DFT (PBE) gives Ta3ReB4 [Immm, #71] a formation enthalpy of -0.52 eV per atom.
DFT (PBE) gives RbMn4S4Cl [Cmmm, #65] a formation enthalpy of -0.84 eV per atom.
DFT (r2SCAN) predicts that Mg2NbB6 [P6/mmm] (no spin) has a formation enthalpy of -0.41 eV per atom.
DFT (PBEsol) gives AgOs3O9 [P6/mmm, #191] a formation enthalpy of -0.92 eV per atom.
DFT (r2SCAN) predicts that ZrSe2S [Pnma, #62] has a formation enthalpy of -1.31 eV per atom.
DFT (r2SCAN) predicts that Li2Cu5S5 [P3m1, #156] (no spin) has a formation enthalpy of -0.54 eV per atom.
DFT (r2SCAN) predicts that Rb2Be2Si2O7 [Pnn2, #34] has a formation enthalpy of -2.81 eV per atom.
DFT (r2SCAN) gives CuFe2S3 [Imm2, #44] a formation enthalpy of -0.52 eV per atom.